Computed values

elemental silicon (space group Fd-3m, No. 227), in biaxial tension in (111), equal strains in the plane, free along its normal by r²SCAN -> energy relative to the unstrained crystal at 0.8% in-plane biaxial strain 1.9 meV per atom, energy relative to the unstrained crystal at 2% in-plane biaxial strain 11.3 meV per atom, energy relative to the unstrained crystal at 4% in-plane biaxial strain 43.3 meV per atom, energy relative to the unstrained crystal at 6% in-plane biaxial strain 93.2 meV per atom, energy relative to the unstrained crystal at 8% in-plane biaxial strain 158.4 meV per atom, energy relative to the unstrained crystal at 10% in-plane biaxial strain 236.0 meV per atom
Σ73 (11 -3 4)[11-2] symmetric tilt grain boundary in bcc Mo by r²SCAN -> r_void,max (void center to nearest nucleus) 2.23 Å
amorphous Ga-Zn-O with Ga:Zn = 2:1, O atom (bonded to 3 Ga; 3.45 Å from the defect) at interstitial H (charge -1; as a hydroxyl; nearest metals Ga at 2.4 Å, Zn at 2.4 Å, Ga at 2.7 Å, Ga at 2.9 Å and Ga at 2.9 Å) by r²SCAN (remark: not checked against measurements; a learned potential made the glass; metals trap two of the electrons, and in HSE06 such forms are almost never as stable as charge +1; includes a lasting rearrangement of the glass; without the cell's charged background, about 0.2 eV higher per unit of positive charge; with the core hole its sign may differ) -> initial-state ΔBE(O 1s) vs. the O mean in the defect-free film 0.20 eV, O 1s binding energy shift in the initial-state approximation, relative to the same atom without the defect 0.19 eV
a free-standing (111) film of 5 cation layers cut from polar orthorhombic (Pca21) Hf0.5Zr0.5O2, polar axis c, Hf and Zr in alternate planes, at -3% biaxial strain, bare, faces named by its polarization as cut by r2SCAN+rVV10 (remark: not checked against measurements; the film left that phase as it relaxed, and what it became depends on the search) -> (E_slab − N·E_bulk)/(2A), with E_bulk at the same strain as the slab 1.346 J m⁻², energy relative to the unstrained bulk monoclinic (P21/c) phase 479.9 meV per cation, vacuum level of the positively polarized surface relative to the negatively polarized surface 0.37 eV
vanadium trialuminide (space group I4/mmm, No. 139), vanadium-on-Al antisite, the 2b Al site, D022 structure by PBEsol + dilute-defect thermodynamics (remark: not checked against measurements; it's magnetic in only some functionals) -> effective E_f of the defect in stoichiometric material at low T 1.29 eV
clean (0001) surface of hexagonal La₂O₃, N atom (in C6H18HfN3; bonded to 2 C and Hf; one of 2 alike) of the adsorbed product of the step Hf(NMe2)4 → Hf(NMe2)3* + NMe2*, coverage 0.83 per nm² by PBEsol ΔSCF on r2SCAN+rVV10 geometries (remark: its lab check passed, but had no case like this; the product may have lower forms; a little less sure, as it converged slowly) -> nitrogen 1s ionisation energy referred to the adsorbate-free surface's vacuum level after calibration against a single measured line 401.67 eV
free-standing (210) slab of antipolar orthorhombic (Pbca) ZrO₂ with 3 cation layers, indexed on a 10.1 × 5.3 × 5.1 Å cell, bare by r2SCAN+rVV10 (remark: not checked against measurements; it may have no barrier to the lower form; only metastable) -> average bond distance in metal layer 1 counting from the face with the higher vacuum energy 2.040 Å, average bond distance in metal layer 2 counting from the face with the higher vacuum energy 2.129 Å, average bond distance in metal layer 3 counting from the face with the higher vacuum energy 2.071 Å
α-quartz SiO2 (space group P3221), Mg on Si's site next to interstitial F, charge -2, spin 1/2, about C1 symmetry, nucleus: Si with 4 O at 1.59 to 1.62 Å, 3.25 Å from the atom with the most spin by HSE06 (remark: the isotropic part lacks core polarization) -> smallest-magnitude principal value of the ²⁹Si hyperfine tensor 2.22 MHz, ²⁹Si principal hyperfine coupling constant (intermediate in magnitude) 3.20 MHz, ²⁹Si principal hyperfine coupling constant of largest magnitude 3.52 MHz
CH₃CH₂C(a) → CH₃CHC(a) + H(a) on the Ru(10-15) facet by r2SCAN+rVV10//rev-vdW-DF2 (remark: not checked against measurements) -> energy change of the surface reaction, each species adsorbed on its own -0.55 eV
gas-phase reaction TeEt2 → TeHEt + C2H4 by CCSD(T)//PBE0-D3(BJ) (remark: not checked against measurements) -> heat of reaction at 298 K (ΔH, negative if exothermic) 97.1 kJ/mol
Cd-doped InP (F-43m, 6.25% of In sites substituted, 1.2×10²¹ cm⁻³), periodic array of neutral dopants, at the undoped r2SCAN+rVV10 lattice, no spin-orbit coupling by r²SCAN (remark: not checked against measurements) -> relative band velocity at EF (doped/undoped, with the dopant-array band-folding correction) 0.99, unfolded-band spectral weight at kF 85 %, fraction of the band's weight on cadmium at the Fermi surface 4.8 %, percentage contribution of the replaced atom to the undoped band at the Fermi level 1.7 %
V_O with added N near the a-Al₂O₃/a-InGa₃Zn₂O₈ interface, 2.6 Å into the amorphous InGa3Zn2O8 from interface 1 by r²SCAN (remark: one site in one model; a metastable level in HSE06; the glass itself may hold the carrier; the same calculation in HSE06 missed its lab check) -> (0/-1) charge transition level above the a-InGa₃Zn₂O₈ VBM 1.09 eV